Calculated properties

Compound; System; Functional; Remark; Result
α-cristobalite SiO2(101) with 4.9 Q³ silanols/nm²; "Cl atom (in C6H18ClInSbSi2; bonded to In; accepting an H bond from O) of the adsorbed product of the step O-InCl2* + Sb(SiMe3)3 → O-InCl(Sb(SiMe3)2)* + SiMe3Cl (earlier: InCl3 monomer binds at O-H and loses Cl as HCl), coverage 0.61 per nm²"; r²SCAN ΔSCF on r²SCAN+rVV10 geometries; "not checked against measurements; the product may have lower forms; less sure, as electrons probably drifted into a level that the hole pulls down"; "Cl 2p3/2 BE shift (reference: Cl attached to In in InCl3 vapor) -1.53 eV; Cl 2p3/2 BE shift due to final-state effects, referenced to Cl bound to In in InCl3 vapor -0.91 eV"
pristine Mo(110); "Cl atom (in Cl3OW; bonded to W, and to 2 Mo of the surface) of reacted WOCl4 (split into Cl3OW (on Mo) and Cl (on Mo)), coverage 0.89 per nm²"; r²SCAN ΔSCF on r²SCAN+rVV10 geometries; "not checked against measurements; other products may be lower"; "BE(Cl 2p3/2) + Φ(adsorbate-free surface) − BE(Cl 2p3/2, Cl bonded to W in WOCl4 gas) -1.62 eV; Cl 2p3/2 BE shift, initial-state part (adsorbate-free surface WF added, reference: Cl bonded to W in gas-phase WOCl4) 0.97 eV; Cl 2p3/2 BE shift due to final-state effects, referenced to Cl bound to W in WOCl4 vapor (WF of the adsorbate-free surface added to the BE) -2.59 eV"
hydroxylated wurtzite ZnO(0001) (5.6 bridging OH/nm²); Cl atom (bonded to Si, and to Zn of the surface) of intact adsorbed SiH2Cl2, coverage 0.92 per nm²; PBEsol ΔSCF on r²SCAN+rVV10 geometries; "not checked against measurements; the slab has an unscreened polarization field; at best metastable, as a reacted form is lower; a bond of the surface opens"; Cl 2p3/2 BE shift (reference: Cl attached to Si in SiH2Cl2 vapor) -3.41 eV
pristine W(110); Cl atom (bonded to Si, and to W of the surface) of intact adsorbed SiH2Cl2, coverage 0.88 per nm²; PBEsol ΔSCF on r²SCAN+rVV10 geometries; "not checked against measurements; at best metastable, as a reacted form is lower"; BE(Cl 2p3/2) + Φ(adsorbate-free surface) − BE(Cl 2p3/2, Cl bonded to Si in SiH2Cl2 gas) -2.59 eV
hydroxylated monoclinic ZrO2(-111), with 4.5 bridging OH per nm²; Cl atom (bonded to 2 F, and to O of the surface) of intact adsorbed ClF3, coverage 0.75 per nm²; r²SCAN ΔSCF on r²SCAN+rVV10 geometries; "not checked against measurements; at best metastable, as a reacted form is lower; less sure, as electrons probably drifted into a level that the hole pulls down"; "ΔBE(Cl 2p3/2) vs. gas-phase ClF3 (reference Cl bonded to 3 F) -4.68 eV; final-state relaxation contribution to the Cl 2p3/2 chemical shift from chlorine bonded to 3 fluorine atoms in the free ClF3 molecule -3.02 eV"
bare NiSi (010) substrate (Pnma axes, b < a, c); Cl atom (bonded to In, and to Ni of the surface) of intact adsorbed InCl3, coverage 0.89 per nm²; PBEsol ΔSCF on r²SCAN+rVV10 geometries; "not checked against measurements; the thin slab distorts; the surface is metastable, as it has a lower form; partly dissociated, with a bond stretched by over 18%; at best metastable, as a reacted form is lower"; BE(Cl 2p3/2) + Φ(adsorbate-free surface) − BE(Cl 2p3/2, Cl bonded to In in InCl3 gas) -2.94 eV
OH-terminated m-HfO2(-111) (terminal OH: 2.3 nm⁻², bridging OH: 2.3 nm⁻²); "Cl atom (in Cl4Ta; bonded to Ta; one of 2 alike) of the adsorbed product of the step O-H* + TaCl5 → O-TaCl4* + HCl, coverage 0.76 per nm²"; HSE06 ΔSCF on r²SCAN+rVV10 geometries; "not checked against measurements; the product may have lower forms"; Cl 2p3/2 chemical shift referenced to gas-phase TaCl5, mean of 5 Cl bonded to Ta -2.32 eV
pristine Cu(100); "Cl atom (in Cl5Si2; bonded to Si; Cl-Si 2.08 Å) of reacted Si2Cl6 (split into Cl5Si2 (on Cu) and Cl (on Cu)), coverage 0.99 per nm²"; RPBE ΔSCF on r²SCAN+rVV10 geometries; "not checked against measurements; other products may be lower"; BE(Cl 2p3/2) + Φ(adsorbate-free surface) − BE(Cl 2p3/2, Cl bonded to Si in Si2Cl6 gas) -2.20 eV